| formula | symmetry | method | remark | formation energy per atom [eV atom⁻¹] | expt. |
|---|---|---|---|---|---|
| SnGaCo3Mn3 | #99 | SevenNet-l3i5 (machine-learned potential) | - | -0.01 | - |
| Ni2Rh | #164 | PET-OMat-S (machine-learned potential) | - | 0.06 | - |
| AlInS3 | #194 | r2SCAN meta-GGA | doubtful: it includes the strain energy of another functional's geometry | -0.93 | - |
| WS3 | P4/ncc | PW91 | doubtful: it includes the strain energy of another functional's geometry | -0.34 | - |
| La2ScAlS6 | P4/mmm | SevenNet-l3i5+D3(BJ) (machine-learned potential) | - | -1.76 | - |
| Hf2TiO6 | Immm | GGA-PBE | - | -3.22 | - |
| KRbAu2 | Fm-3m | GGA-PBEsol | - | -0.02 | - |
| SnIn2CdO6 | #187 | r2SCAN meta-GGA | - | -1.51 | - |
| NaBaTiBiO6 | F-43m | GGA-PBEsol | - | -2.11 | - |
| InAl2P2As | I-4m2 | GGA-PBE | doubtful: it includes the strain energy of another functional's geometry | -0.44 | - |
| InAgNi | #156 | GGA-PBE | doubtful: it includes the strain energy of another functional's geometry | 0.04 | - |
| PtCoFe | #156 | DFT-LDA | doubtful: it includes the strain energy of another functional's geometry | 0.05 | - |
| spinel CdSc2Se4 | - | GGA-PBEsol | - | -1.38 | - |
| GeAs2CS5 | P3m1 | rev-vdW-DF2 | - | 0.32 | - |
| MnVO4 | Cmmm | GGA-PBE | doubtful: it includes the strain energy of another functional's geometry | -2.00 | - |
| PbLiSi | #194 | GGA-PBE | - | 0.15 | - |
| ordered Zr0.25Ti0.75Si | #47 | SevenNet-l3i5 (machine-learned potential) | - | -0.53 | - |
| Ni4MgS8 | #166 | GGA-PBE | - | -0.39 | - |
| wurtzite boron monophosphide | - | PET-OMat-S+D3(BJ) (machine-learned potential) | - | -0.45 | BP (cubic, F-43m): formation enthalpy -29 kcal/mol (295 K, from violet phosphorus) |
| Al4HgMgO8 | #216 | DFT-LDA | doubtful: it includes the strain energy of another functional's geometry | -2.90 | - |
| GaInBi2O6 | #187 | SevenNet-0+D3(BJ) (machine-learned potential) | - | -1.51 | - |
| ZnCd3S2Se2 | #156 | GGA-PBE | - | -0.65 | - |
| MoTaV2P4 | #187 | r2SCAN+rVV10 | doubtful: it includes the strain energy of another functional's geometry | -0.86 | - |
| Tm3Ni6Al2 | Im-3m | GGA-PBE | - | -0.60 | - |
| Nb2La2O9 | #12 | GGA-PBEsol | - | -2.80 | - |
| ordered Si0.375Ge0.625 | #215 | PET-OMat-S (machine-learned potential) | - | 0.02 | - |
| NbTi2Hf2N5 | #44 | GGA-PBEsol | - | -1.74 | - |
| Ge2SeCTe5 | #156 | r2SCAN+rVV10 | - | 0.52 | - |
| FeVB | #189 | MACE-MPA-0 (machine-learned potential) | - | -0.56 | - |
| Zn5Pt5Sr2 | #38 | GGA-PBE | doubtful: it includes the strain energy of another functional's geometry | -0.60 | - |
| Ge2SbAlS5 | #156 | PET-OMat-S (machine-learned potential) | doubtful: it includes the strain energy of another functional's geometry | -0.40 | - |
| AlGa2SbAs2 | #156 | PET-OMAD-S (machine-learned potential) | - | -0.25 | - |